Computed values

| Crystal | Symmetry | System | Method | Remark | Result | experimental value |
|---|---|---|---|---|---|---|
| fcc Pt | - | neutral hydrogen interstitial, 27-atom supercell | DFT-PBEsol | - | density of states within about 0.4 eV of the Fermi level 1.362 states/eV per atom | - |
| Mg2PCl (11-20) | No. 187 | 4.5 Å slab | PBE0@PBE | - | electron affinity 2.69 eV | - |
| ScZnInO4 (11-20) | No. 160 | 6.9 Å slab | DFT-PBE | - | electron affinity 3.69 eV | - |
| α-SnO | - | atomically thin sheet, 3 monolayers | vdW-DF | - | electron affinity 2.83 eV | SnO (P4/nmm): electron affinity 3.8 eV (printed film about 4 nm thick, UPS) |
| TiTa2W3 (100) | No. 10 | 11.2 Å slab | DFT-PBEsol | - | work function 3.89 eV | - |
| ordered In0.5GaAl0.5O3 | No. 146 | neutral gallium vacancy defect (site 1 of 2), 40-atom cell, chemical potentials of the pure elements | DFT-PBE | doubtful: it includes the strain energy of another functional's geometry | formation energy 8.52 eV | - |
| CaZnF4 | I41/a | neutral Ca vacancy, 24-atom cell, from the pure elements | SevenNet-l3i5 (machine-learned potential) | - | formation energy 13.10 eV | - |
| ordered Zr0.5Ti0.5SnS4 | No. 3 | - | PBE+D3(BJ) | doubtful: the gap is so narrow that the bands may be inverted | hole mass (harmonic mean over directions) 0.584 m_e | - |
| NbSiC2 | No. 156 | neutral carbon vacancy defect (site 4 of 6), 48-atom supercell | DFT-r2SCAN | - | density of states within about 0.4 eV of the Fermi level 0.322 states/eV per atom | - |
| Ta2AsP | Imm2 | (100) surface, 6.7 Å film | DFT-PBEsol | - | mean distance to the nearest neighbour 2.478 Å; distance between the film's outermost nuclei 5.363 Å; shortest distance between two atoms 2.368 Å | - |
| HfZr2N3 | No. 139 | - | TPSS | - | density of states within about 0.4 eV of the Fermi level 0.295 states/eV per atom | - |
| SnSi5C6 | P3m1 | neutral C vacancy (site 5 of 6), 48-atom cell, from the pure elements | BLYP | doubtful: it includes the strain energy of another functional's geometry | formation energy 4.07 eV | - |